First-principles data

Q: What does PBEsol on rescaled r²SCAN geometries give for cleavage through a sheet of Sb on Si sites in the (100) plane of Si in Fd-3m, cubic (Γ_Sb = 1.69 nm⁻² (1 per 4 primitive 2D cells), cell charge q = 0, cleaved between atomic planes spaced by 1.36 Å) (remark: not checked against measurements; may be of another magnetic state)?
A: The change in work of separation per Sb solute atom vs. the undoped crystal, without surface relaxation is -2.54 eV, the maximum traction under rigid separation (estimated at the r2SCAN peak-traction opening) is 27.6 GPa and the estimated change in peak cohesive stress (σ_max − σ_max,pure)/σ_max,pure at the r2SCAN peak-traction opening is -8.2 %.